First-principles data

H2S on an a-SiO2 surface with an OH density of 4.1 nm⁻², associative (non-dissociative) adsorption at 0.69 nm⁻²
functional: RPA@PBEsol//r2SCAN+rVV10
remark: the same calculation in CCSD(T)-corrected RPA+rSE missed its lab check; one small patch, and a learned potential made the glass; the surface is metastable, as it has a lower form
adsorption energy (negative if bound): -0.37 eV

dissociation of adsorbed COH into adsorbed CO and H on W(110)
functional: harmonic transition-state theory on optB88-vdW//rev-vdW-DF2
remark: the same calculation in rev-vdW-DF2 missed its lab check on barriers
log10 of the forward rate constant in s⁻¹ (200 °C): 3.7
log10 of the forward rate constant in s⁻¹ (300 °C): 5.4
log10 of the forward rate constant in s⁻¹ (400 °C): 6.5
log10 of the backward rate constant in s⁻¹ (300 °C, per site at unit coverages): -1.6

the reaction SiH3SiH2SiH2* → SiH3SiH2* + SiH2* on Si-terminated Mo5Si3(110)
functional: rev-vdW-DF2
remark: this method missed its lab check; a bond is so stretched that an adsorbate may be little more than its pieces
activation barrier from the adsorbed reactant: 0.42 eV

adsorbate-free (111) surface of CoSi2 with Si/Co/Si as its top three atomic layers, O atom (bonded to C, and to Si of the surface) of intact adsorbed CF3COOH, θ = 0.91 nm⁻²
functional: RPBE ΔSCF on r2SCAN+rVV10 geometries
remark: not checked against measurements; at best metastable, as a reacted form is lower
core-level O 1s binding-energy shift (relative to O bonded to C in gaseous CF3COOH, after adding the adsorbate-free surface's work function): -2.41 eV